{"compound": "calcium lanthanum copper oxide (Ca2LaCu4O8)", "space_group": "P2/c", "method": "r²SCAN", "volume per atom [Å3/atom]": 13}
{"compound": "Yb-Cu-Al compound Yb6Cu22Al", "space_group": "Fm-3m", "method": "r²SCAN", "volume per atom [Å3/atom]": 15}